{"compound": "MnCo₇", "space_group": "Fm3̄m, No. 225", "method": "WC", "DOS near E_F (about ±0.2 eV) [states/eV per atom]": 1.463, "spin polarization around the Fermi energy [%]": -17.93, "maximum spin magnetic moment on a single atom [μ_B]": 1.913}
{"compound": "MnFe₃PdPt₅", "space_group": "Pmm2, No. 25", "system": "on the lattice of MnFe3PdNi5", "method": "PBEsol", "remark": "doubtful", "incompressibility [GPa]": 545}
{"compound": "Nb₃Ni₂", "space_group": "P6₃/mmc, No. 194", "method": "HISS", "V/N [Å³/atom]": 16.1}
{"compound": "Zr₄Ni₅Ag₃Sn₄", "space_group": "P4̄3m, No. 215", "method": "PBEsol", "V/N [Å³/atom]": 16.6}
{"compound": "LiCd₂InTe₄", "space_group": "I4̄2m, No. 121", "method": "mTASK", "orientationally averaged effective hole mass (harmonic average) [m0]": 0.362}
{"compound": "Sc₂InS", "space_group": "R3̄m, No. 166", "method": "MACE-MPA-0 (machine-learned potential)", "elastic stiffness coefficient c44 [GPa]": 56.21, "Poisson's ratio (Hill)": 0.265, "longitudinal sound speed in the polycrystalline material [km s⁻¹]": 5.336, "polycrystalline shear wave velocity [km s⁻¹]": 3.018, "θ_D^el [K]": 361.8}
{"compound": "NpNi₂Pb₂", "space_group": "I4/mmm, No. 139", "method": "r2SCAN", "magnetic moment per atom [μB/atom]": 0.01}
{"compound": "γ-magnesium orthogermanate", "method": "TASK", "orientationally averaged effective hole mass (harmonic average) [m0]": 0.843}
{"compound": "B₆PBi₃Sb₂", "space_group": "P3m1, No. 156", "method": "HSE06", "calculated band gap E_g [eV]": 0.46}
{"compound": "ordered Ti₀.₅Zr₀.₅S₁.₇₅Se₀.₂₅", "space_group": "P3m1, No. 156", "method": "r2SCAN+D3(BJ)", "V/N [Å³/atom]": 21.2}
{"compound": "rhenium(VI) chloride (ReCl₆)", "space_group": "P3̄1m, No. 162", "system": "+2% biaxial strain in the (0001) plane", "method": "rev-vdW-DF2", "V/N [Å³/atom]": 24.5}
{"compound": "Tl₄IrS₄", "space_group": "C2/m, No. 12", "method": "optB88-vdW", "remark": "doubtful: it includes the strain energy of another functional's geometry", "formation enthalpy [eV/atom]": -0.32}
{"compound": "La2Ir4GaPb3", "space_group": "P-4m2", "method": "SevenNet-0 (machine-learned potential)", "remark": "doubtful: it relaxed to a cell whose proportions differ from the given one's by over 8%", "lowest Γ-point phonon frequency excluding acoustic modes (imaginary reported as negative) [cm-1]": -40.71}
{"compound": "BaSrCaFeSe₆", "space_group": "P4₂/mmc, No. 131", "method": "r2SCAN", "remark": "doubtful: it includes the strain energy of another functional's geometry", "formation enthalpy [eV/atom]": -1.17}
{"compound": "Ga3AlP2As2", "space_group": "Fmm2", "system": "+1% biaxial strain in the (100) plane", "method": "DD-r2SCANH", "calculated band gap E_g [eV]": 1.92}
{"compound": "FeNiSn", "space_group": "F-43m", "method": "PBEsol", "elastic stiffness coefficient c12 [GPa]": 102.5, "elastic stiffness coefficient c44 [GPa]": 42.36, "maximum spin magnetic moment on a single atom [μ_B]": 2.903, "Poisson's ratio (Hill)": 0.355, "longitudinal sound speed in the polycrystalline material [km s⁻¹]": 4.765, "polycrystalline shear wave velocity [km s⁻¹]": 2.257}